{"formula": "SiO2(101) (α-cristobalite, 4.9 single silanols/nm²)", "case": "band of the O-H stretch of weakly hydrogen-bonded OH bonded to Si (the higher in wavenumber of 2 such; 2 modes per cell) at the reacting site after the step O-H* + HfCp2Me2 → O-Hf(C5H5)2Me* + CH4, cell area 1.6 nm²", "xc": "r2SCAN+rVV10", "remark": "the product may have lower forms", "mean length of the stretching bonds [Å]": 0.967, "Cartesian force constant between the bond's two atoms (along the bond) [eV/Å²]": 47.6, "hydrogen-bond length from H to O [Å]": 2.42}
{"formula": "NH2/NH-terminated β-Si3N4(0001) (6.0 NH2 nm⁻², 6.0 NH nm⁻²)", "case": "band of the Si-N stretch of NH2 bonded to Si (mixed with the motion of the slab's own bonds; 7 modes per cell) at the reacting site before the step N-H* + HfI4 → N-HfI3* + HI, cell area 1.5 nm²", "xc": "r2SCAN+rVV10", "mean length of the stretching bonds [Å]": 1.728, "Cartesian force constant between the bond's two atoms (along the bond) [eV/Å²]": 20.2}
{"formula": "(001)-oriented silicon (2×1 surface, bare apart from the active site)", "case": "band of the antisymmetric Si-H stretch of SiH2 bonded to two Ge (one mode per cell) at the reacting site before the step SiH2* → SiH* + H* (bridging neighbouring atoms of two dimers in one row (Ge and Ge)), cell area 2.4 nm²", "xc": "rev-vdW-DF2", "mean length of the stretching bonds [Å]": 1.503}
{"formula": "pristine Mo(110)", "case": "band of the antisymmetric C-H stretch of CH3 bonded to C (one mode per cell) at the reacting site before the step Et* → CH2=CH2* + H* (earlier: Et is adsorbed alone), cell area 1.1 nm²", "xc": "PBEsol", "mean length of the stretching bonds [Å]": 1.101}
{"formula": "amorphous Al2O3 surface model (OH coverage = 7.2 nm⁻²)", "case": "band of the Al-O stretch of OH bonded to Al (mixed with the motion of the slab's own bonds; bend of OH bonded to Al; the lower in wavenumber of 2 such; one mode per cell) at the reacting site before the step O-H* + HfCl4 → O-HfCl3* + HCl, cell area 1.1 nm²", "xc": "r2SCAN+rVV10", "remark": "one small patch, and a learned potential made the glass; other bonds also changed, which the equation doesn't show", "mean length of the stretching bonds [Å]": 1.732, "Cartesian force constant between the bond's two atoms (along the bond) [eV/Å²]": 19.5}
{"formula": "hydroxylated monoclinic HfO2(-111) slab carrying 2.3 bridging and 2.3 terminal OH groups per square nanometer", "case": "band of the antisymmetric Mo-F stretch of F bonded to Mo (one mode per cell) at the reacting site after the step O-H* + MoF6 → O-MoF5* + HF, cell area 1.3 nm²", "xc": "PBEsol", "remark": "other bonds also changed, which the equation doesn't show; the product may have lower forms", "mean length of the stretching bonds [Å]": 1.843}
{"formula": "Ru(0001) + 1/4 ML O (hcp hollows, 2×2)", "case": "band of the symmetric Ru-C stretch of CH bonded to two C and Ru (one mode per cell) at the reacting site after the step RuCp2 → C10H9Ru* + H* (RuCp2 dissociates at a C-H bond of a ring), cell area 1.0 nm²", "xc": "rev-vdW-DF2", "remark": "the product may have lower forms", "mean length of the stretching bonds [Å]": 2.193}
{"formula": "bare hexagonal La2O3(0001)", "case": "band of the antisymmetric C-H stretch of CH3 bonded to Si (the lower in wavenumber of 2 such; 5 modes per cell) at the reacting site after the step SiMe3(NMe2) → SiMe3* + NMe2*, cell area 1.2 nm²", "xc": "r2SCAN+rVV10", "remark": "the product may have lower forms", "mean length of the stretching bonds [Å]": 1.096, "Cartesian force constant between the bond's two atoms (along the bond) [eV/Å²]": 29.6}